Ca<sub>2</sub>Ge<sub>3</sub>Pd<sub>4</sub>Sn (C222), Zn atom occupying a Ge lattice site (ZnGe) (4-fold site), 1 out of 9 by LDA (remark: doubtful: it includes the strain energy of another functional's geometry) -> substitution energy -0.07 eV
CNZr<sub>3</sub> (R3m), Hf atom occupying a Zr lattice site (HfZr) (next to 3 N), 1 out of 21 by r²SCAN -> substitution energy -0.01 eV
P<sub>3</sub>RbZn<sub>4</sub> (R-3m), S atom occupying a P lattice site (SP) (4-fold site), 1 out of 12 by MS-PBEl (remark: doubtful: it includes the strain energy of another functional's geometry) -> substitution energy -0.60 eV
C<sub>3</sub>Ta<sub>2</sub>TiV (R3m), Si atom occupying a C lattice site (Si<sub>C</sub>) (next to 3 Ta and 3 V), 1 out of 12 by HSE -> substitution energy 1.83 eV
USeO5 (P2_1/m), N(O) (site 1 of 3), 1-in-20 replacement by rVV10 -> substitution energy 4.51 eV
tetragonal rutile O<sub>2</sub>Sn, Cu atom occupying a Sn lattice site (CuSn), 1 out of 8 by GGA-PBEsol -> substitution energy 5.89 eV
CoMoTi<sub>2</sub> (Fm-3m), Hf atom occupying a Ti lattice site (HfTi), 1 out of 16 by LDA (remark: doubtful: it includes the strain energy of another functional's geometry) -> substitution energy 0.33 eV
D019 SnTi<sub>3</sub> (P6<sub>3</sub>/mmc), Pb atom occupying a Sn lattice site (PbSn), 1 out of 6 by r²SCAN+SOC -> substitution energy 0.80 eV
GaMgO<sub>4</sub>V (Imma), Ni atom occupying a vanadium lattice site (Ni<sub>V</sub>), 1 out of 4 by r²SCAN (remark: doubtful: the cells may differ in a second way, such as a distortion that only some of them made, so their differences needn't come from the stated change) -> substitution energy 2.75 eV
GeSi<sub>2</sub> (Fmmm), As atom occupying a Ge lattice site (AsGe) (next to 2 Ge and 2 Si), 1 out of 12 by GGA-PBEsol -> substitution energy 0.25 eV
ordered Sn<sub>0.5</sub>Ge<sub>0.5</sub>Se<sub>2</sub>, Sb atom occupying a Sn lattice site (SbSn) in a sheet, 1 out of 4 by LDA (remark: doubtful: it includes the strain energy of another functional's geometry) -> substitution energy 0.46 eV
NiRh<sub>5</sub>Ta<sub>2</sub> (Pbam), Pt atom occupying a Ni lattice site (PtNi), 1 out of 4 by HSE (remark: doubtful: it includes the strain energy of another functional's geometry) -> substitution energy -0.91 eV
KNaPdSe<sub>2</sub> (Cmc2<sub>1</sub>), Fe atom occupying a Pd lattice site (FePd), 1 out of 6 by r²SCAN -> substitution energy 0.59 eV
CaInMg (I4/mmm), Ag atom occupying a Mg lattice site (AgMg), 1 out of 10 by SevenNet-0 (machine-learned potential) -> substitution energy -0.16 eV
CoTa<sub>2</sub> (I4/mcm), Ge atom occupying a Ta lattice site (GeTa), 1 out of 16 by HSE -> substitution energy 0.35 eV
hexagonal LiO, W atom occupying a Li lattice site (WLi) (site 2 of 2), 1 out of 16 by LDA (remark: doubtful: it includes the strain energy of another functional's geometry) -> substitution energy -6.47 eV